According to DFT (r2SCAN), HfK2SeSnTe3 in Pm has a formation energy of -1.03 eV/atom.
At the r2SCAN+rVV10 level, Mg2CuAu4 in I4/mmm shows a formation energy of -0.31 eV/atom.
At the optB88-vdW level, ZrPd5Ga in P4/mmm shows a formation energy of -0.73 eV/atom.
According to WC, K2NaPO4 in I-4 (remark: doubtful: it includes the strain energy of another functional's geometry) has a formation energy of -2.20 eV/atom.
According to PET-OMat-S (machine-learned potential), Sb2ZnZr in Amm2 has a formation energy of -0.36 eV/atom.
According to r2SCAN+rVV10, CGaZr2 in R-3m has a formation energy of -0.86 eV/atom.
At the DFT (PBEsol) level, RhW4 in I4/m shows a formation energy of 0.15 eV/atom.
According to r2SCAN+SOC, AlMo2N4V in P3m1 has a formation energy of -0.78 eV/atom.
At the DFT (r2SCAN) level, BiGa2Nb4Rh4Sb in I-4 shows a formation energy of -0.52 eV/atom.
At the SCAN level, Sn2Si in P3m1 (remark: doubtful: it includes the strain energy of another functional's geometry) shows a formation energy of 0.16 eV/atom.
According to DFT (r2SCAN), Sn3Si7 in I-4m2 has a formation energy of 0.14 eV/atom.
At the DFT (r2SCAN) level, ScHf3Zr2 in P-62m shows a formation energy of -0.02 eV/atom.